ScPdCuGe$_{2}$ (I$\bar{4}$m2, tetragonal) by SevenNet-l3i5 (machine-learned potential) (remark: without LO-TO splitting) -> highest phonon wavenumber at q = 0 (without LO–TO splitting) 306 cm^-1